First-principles data

## Ge₂MnSe₄ (C2/m, No. 12), spin-parallel state
r2SCAN+rVV10 results
magnetic moment: 0.49 μB/atom